First-principles data

Calculations on interstitial Au in TiSi2 in Fddd with RPBE on r2SCAN geometries (remark: not checked against measurements) yield an impurity formation energy of Au with μ_Au = E_bulk(Au) of 3.23 eV.
Calculations on an added Ti atom in a-Ti35Al15N50 (starting positions at the largest voids, after relaxation, mean over sites) with PBEsol on r2SCAN geometries (remark: not checked against measurements; a learned potential made the glass; the glass settled further at some sites) yield a solution energy with bulk titanium as the reference state of -1.63 eV.
With rev-vdW-DF2 on r2SCAN+rVV10 geometries, we obtain for one Cl2 molecule in organosilica glass (SiCOH) with Si:CH3 = 3:1 (model composition Si30C10O55H30) (most stable site in a single supercell, center 2.6 Å from the nearest unperturbed host atom, shortest guest–host distance d(Cl–H) = 2.91 Å) (remark: not checked against measurements; the glass is a bond-switching model) a dissolution energy (referenced to the free gas, negative if favorable) of -0.50 eV.
With r2SCAN+rVV10 on rescaled r2SCAN geometries, we obtain for the bound B–vacancy pair, with the vacancy on the Ti site, in titanium(IV) carbide (TiC) in Fm-3m, no. 225 (B next to 4 C, host C displaced off the lattice sites, including the vacancy's formation, B taken from α-rhombohedral B, removed Ti referred to the pure element) (remark: not checked against measurements) a solution energy E_sol excluding zero-point energy of 5.50 eV.
With optB86b-vdW on r2SCAN geometries, we obtain for Ni on C's site in W2C in P-31m (the lowest of the inequivalent sites, rich limits set by the pure elements or spontaneous vacancies, ignoring other compounds) (remark: not checked against measurements) a solution energy of Ni under W-rich conditions, relative to bulk Ni of 3.36 eV and a solution energy of Ni under C-rich conditions, relative to bulk Ni of 3.52 eV.
With DFT (r2SCAN), we obtain for an added Cu atom in a-La2Si2O7 (for q = 0, averaged over cells with only the lowest-energy site of each counted) (remark: not checked against measurements; a learned potential made the glass; charge or spin leaves the guest in some cells) a solution energy with bulk copper as the reference state of 2.40 eV and an incorporation energy relative to an isolated Cu atom of -1.50 eV.
With DFT (r2SCAN), we obtain for one excess Ru atom in organosilicate low-k dielectric (SiCOH) with 1/4 of bridges as CH2 (q = -1, EF = Eg/2 above the VBM, average of the lowest-energy sites of all cells) (remark: not checked against measurements; the glass is a bond-switching model) a solution energy with bulk ruthenium as the reference state of 5.42 eV and an incorporation energy relative to an isolated Ru atom of -0.85 eV.
Calculations on the bound H–vacancy pair, with the vacancy on the Ta site, in Ta2AlC in P63/mmc, no. 194 (H coordinated by 1 Al and 2 Ta, vacancy formation energy included, H referenced to H2 gas and removed Ta to elemental Ta) with RPBE on rescaled r2SCAN geometries (remark: not checked against measurements) yield a solution energy E_sol excluding zero-point energy of 3.24 eV and a dissolution energy with r2SCAN zero-point correction of 3.33 eV.
Calculations on one HCl molecule in Si22C22O33H66 supercell representing low-k OSG (SiCOH) with one terminal methyl per Si (most stable site in a single supercell, center 2.69 Å from the nearest unperturbed host atom, shortest guest–host distance d(H–O) = 1.84 Å) with r2SCAN on r2SCAN+rVV10 geometries (remark: not checked against measurements; the glass is a bond-switching model) yield a dissolution energy (referenced to the free gas, negative if favorable) of -0.25 eV.
Calculations on an added Zn atom in a-MgAl2O4 (q = +1, EF = Eg/2 above the VBM, average of the lowest-energy sites of all cells) with DFT (r2SCAN) (remark: not checked against measurements; a learned potential made the glass) yield a solution energy with bulk zinc as the reference state of 1.57 eV and an incorporation energy relative to an isolated Zn atom of 0.09 eV.
Calculations on the point defect Ta_{Ti} in dititanium nitride (Ti2N) in P42/mnm, no. 136 (rich limits from the elemental reference phases or the onset of spontaneous vacancy formation, neglecting secondary compound phases) with RPBE on r2SCAN geometries (remark: not checked against measurements) yield a solution energy of Ta under Ti-rich conditions, relative to bulk Ta of 0.64 eV and a solution energy of Ta under N-rich conditions, relative to bulk Ta of -1.14 eV.
Calculations on an added Ge atom in a-Al2O3 (q = +2, EF = Eg/2 above the VBM, average of the lowest-energy sites of all cells) with r2SCAN+rVV10 on r2SCAN geometries (remark: not checked against measurements; a learned potential made the glass) yield a solution energy with bulk germanium as the reference state of 1.27 eV and an incorporation energy relative to an isolated Ge atom of -2.79 eV.